At the DFT (LDA) level, a neutral Mo-site vacancy (VMo) in trigonal TaMoSSe3 (space group P3m1) (pure-element reservoirs, 24-atom supercell) (remark: doubtful: it includes the strain energy of another functional's geometry) shows a formation energy E_f of 5.78 eV.